Crystal	System	Method	Remark	Result
a free-standing (111) film of 5 cation layers cut from monoclinic (P21/c) ZrO2	with 6 H2O taken up on each face per 49 Å² cell	one-shot HSE06 on r2SCAN+rVV10 orbitals and geometries	not checked against measurements; some molecules are loosely bound and turn easily; sensitive to the arrangement of H; the k-mesh can miss a band edge	electron affinity from the bulk CBM, averaged over both surfaces 1.60 eV
the reaction Ru(cymene)(tmm)(g) + 14 HCOOH(g) → Ru(s) + 28 CO(g) + 24 H2(g)	cymene: p-cymene, tmm: trimethylenemethane	ωB97M(2) with measured sublimation enthalpies	the same calculation in ωB97M-V missed its lab check	enthalpy of reaction at 298 K 22.08 eV